Calculated properties

HfZr2GeO8 in P-4m2; GGA-PBE; orientationally averaged effective hole mass (harmonic average) 1.432 m₀
corundum-type O3Rh2; r2SCAN meta-GGA; orientationally averaged effective hole mass (harmonic average) 2.498 m₀
trigonal Al3AsP2 in P3m1; GGA-PBEsol; orientationally averaged effective hole mass (harmonic average) 0.307 m₀; VRH shear modulus G 43.56 GPa; E_Hill 111.0 GPa; elastic modulus C11 148.4 GPa; elastic modulus C12 53.02 GPa
rhombohedral AlBiO6Sc2 in R3; GGA-PBE; orientationally averaged effective hole mass (harmonic average) 2.721 m₀
monoclinic PSnTe3 in P21/c; r2SCAN meta-GGA; orientationally averaged effective hole mass (harmonic average) 1.157 m₀
trigonal AlGa3N4 in P3m1, under biaxial strain of +0.5% in the (10-10) plane; BLYP+D3; orientationally averaged effective hole mass (harmonic average) 0.528 m₀
quartz (O2Si) in P3121, under biaxial strain of -2.4% in the (0001) plane; GGA-PBEsol (remark: doubtful); orientationally averaged effective hole mass (harmonic average) 3.414 m₀
rhombohedral B2LaO6Sc in R-3; GGA-PBEsol; orientationally averaged effective hole mass (harmonic average) 1.782 m₀